O substituting for F in CdF2 [I4/mmm] (under -1.2% of biaxial strain in the (001) plane, 2.5% O) was studied in GGA-PBEsol, where its net spin magnetization integrated over the cell equals 1 Bohr magnetons and its largest local magnetic moment (spin contribution) equals 0.649 Bohr magnetons.
A Se-for-N substitution (SeN) in willemite-II Si3N4 [I-43d, cubic] (site fraction 1/16) was studied in GGA-PBEsol (remark: doubtful), where its net spin magnetization integrated over the cell equals 0.124 Bohr magnetons and its largest local magnetic moment (spin contribution) equals 0.005 Bohr magnetons.
A neutral Al vacancy (VAl) (next to 4 As) in InAlSbAs [P3m1, trigonal] (36-atom supercell) was studied in GGA-PBEsol (remark: doubtful: the moment doesn't fit the electron count, so bands are partly filled on this k-mesh), where its net spin magnetization integrated over the cell equals 1.881 Bohr magnetons and its largest local magnetic moment (spin contribution) equals 0.176 Bohr magnetons.
Within LDA, Ge substituting for Ga (site 1 of 2) in GaSe [P-6m2] (1 in 16) (remark: doubtful: the moment doesn't fit the electron count, so bands are partly filled on this k-mesh) is found to have a net spin magnetization integrated over the cell of 0.578 Bohr magnetons and a largest local magnetic moment (spin contribution) of 0.068 Bohr magnetons.
Within GGA-PBE, a Sn-for-P substitution (SnP) (next to 2 Al and 2 In) in InGaAlP3 [Imm2, orthorhombic] (site fraction 1/15) is found to have a net spin magnetization integrated over the cell of 0.937 Bohr magnetons and a largest local magnetic moment (spin contribution) of 0.170 Bohr magnetons.
Within PBE+D3(BJ), neutral antisite Bi on the Te sublattice (BiTe) (site 3 of 6) in Bi5SbTe9 [Cm, monoclinic] (30-atom supercell) (remark: doubtful) is found to have a net spin magnetization integrated over the cell of 0.007 Bohr magnetons and a largest local magnetic moment (spin contribution) of 0.001 Bohr magnetons.
Within GGA-PBEsol, an In-for-Zn substitution (InZn) (site 1 of 2) in 4H-ZnS (site fraction 1/16) (remark: doubtful: the moment doesn't fit the electron count, so bands are partly filled on this k-mesh) is found to have a net spin magnetization integrated over the cell of 0.667 Bohr magnetons and a largest local magnetic moment (spin contribution) of 0.114 Bohr magnetons.
A K-for-Ba substitution (KBa) in BaH2 [Fm-3m, cubic] (site fraction 1/16) was studied in optB88-vdW (remark: doubtful: the moment doesn't fit the electron count, so bands are partly filled on this k-mesh), where its net spin magnetization integrated over the cell equals 0.749 Bohr magnetons and its largest local magnetic moment (spin contribution) equals 0.021 Bohr magnetons.
A neutral S vacancy (VS) (site 7 of 12) in Ca4Hf3ZrS12 [Pm, monoclinic] (40-atom supercell) was studied in r²SCAN+D3(BJ) (remark: doubtful), where its net spin magnetization integrated over the cell equals 0.375 Bohr magnetons and its largest local magnetic moment (spin contribution) equals 0.136 Bohr magnetons.
Within PBE+D3(BJ), S substituting for Cl in CaCl2 [R-3m] (1 in 32) is found to have a net spin magnetization integrated over the cell of 1 Bohr magnetons and a largest local magnetic moment (spin contribution) of 0.623 Bohr magnetons.
A neutral Na vacancy (VNa) (site 1 of 3) in Na14Mn2O9 [P-3, trigonal] (25-atom supercell) was studied in GGA-PBEsol, where its net spin magnetization integrated over the cell equals 9 Bohr magnetons and its largest local magnetic moment (spin contribution) equals 4.087 Bohr magnetons.
Within LDA+U, a Co-for-Mn substitution (CoMn) in H2MnO2 [C2/m, monoclinic] (site fraction 1/6) is found to have a net spin magnetization integrated over the cell of 2 Bohr magnetons and a largest local magnetic moment (spin contribution) of 4.589 Bohr magnetons.
Bi substituting for Hf in Mn2HfTiO6 [R3] (1 in 4) was studied in GGA-PBEsol, where its net spin magnetization integrated over the cell equals 1 Bohr magnetons and its largest local magnetic moment (spin contribution) equals 4.471 Bohr magnetons.
Within GGA-PBE, a Sc-for-Ca substitution (ScCa) in CaF2 [I4/mmm, tetragonal] ((001)-oriented, in-plane biaxial strain of +1%, 1 of 8 sites doped) is found to have a net spin magnetization integrated over the cell of 0.989 Bohr magnetons and a largest local magnetic moment (spin contribution) of 0.683 Bohr magnetons.
A neutral Ta vacancy (VTa) (site 2 of 2) in LuScTa2O8 [C2, monoclinic] (24-atom supercell) was studied in vdW-DF-cx, where its net spin magnetization integrated over the cell equals 5 Bohr magnetons and its largest local magnetic moment (spin contribution) equals 0.897 Bohr magnetons.
A Se-for-Cl substitution (SeCl) in K2PtCl4 [P4/mmm, tetragonal] (site fraction 1/16) was studied in r²SCAN, where its net spin magnetization integrated over the cell equals 1 Bohr magnetons and its largest local magnetic moment (spin contribution) equals 0.308 Bohr magnetons.
A Li-for-Mg substitution (LiMg) (site 1 of 3) in ordered Mg0.5Zn0.5O [P3m1, trigonal] (site fraction 1/9) was studied in GGA-PBEsol (remark: doubtful), where its net spin magnetization integrated over the cell equals 0.336 Bohr magnetons and its largest local magnetic moment (spin contribution) equals 0.032 Bohr magnetons.
An Au-for-Cd substitution (AuCd) (site 4 of 4) in ordered CdS0.75Se0.25 [P3m1, trigonal] (25% Au doping) was studied in PW91 (remark: doubtful), where its net spin magnetization integrated over the cell equals 0.093 Bohr magnetons and its largest local magnetic moment (spin contribution) equals 0.033 Bohr magnetons.
Within vdW-DF-cx, a neutral Ni vacancy (VNi) in rutile NiF2 (24-atom supercell) (remark: doubtful: the moment doesn't fit the electron count, so bands are partly filled on this k-mesh) is found to have a net spin magnetization integrated over the cell of 2.103 Bohr magnetons and a largest local magnetic moment (spin contribution) of 1.629 Bohr magnetons.
A neutral C vacancy (VC) (next to 3 Si and 1 Ti) in TiSiC2 [P63mc, hexagonal] (32-atom supercell) was studied in GGA-PBEsol (remark: doubtful: the moment doesn't fit the electron count, so bands are partly filled on this k-mesh), where its net spin magnetization integrated over the cell equals 0.623 Bohr magnetons and its largest local magnetic moment (spin contribution) equals 0.114 Bohr magnetons.
Within PBE+D3(BJ), a neutral Se vacancy (site 4 of 4) in HfSSe [Pm] (24-atom cell) (remark: doubtful: the moment doesn't fit the electron count, so bands are partly filled on this k-mesh) is found to have a net spin magnetization integrated over the cell of 1.566 Bohr magnetons and a largest local magnetic moment (spin contribution) of 0.232 Bohr magnetons.
A C-for-N substitution (CN) (next to 1 In, 4 Sc and 1 Y) in YScInN3 [Imm2, orthorhombic] (16.7% C-doped, under -1% (100) epitaxial strain) was studied in LDA (remark: doubtful), where its net spin magnetization integrated over the cell equals 0.330 Bohr magnetons and its largest local magnetic moment (spin contribution) equals 0.089 Bohr magnetons.
A neutral Co vacancy (VCo) in Co2NiAl3 [P-3m1, trigonal] (36-atom supercell) was studied in r²SCAN+rVV10 (remark: doubtful), where its net spin magnetization integrated over the cell equals 7.999 Bohr magnetons.
A neutral Ge vacancy (VGe) (site 5 of 6) in SnSi5Ge6 [P3m1, trigonal] (36-atom supercell) was studied in GGA-PBEsol (remark: doubtful), where its net spin magnetization integrated over the cell equals 0.115 Bohr magnetons and its largest local magnetic moment (spin contribution) equals 0.011 Bohr magnetons.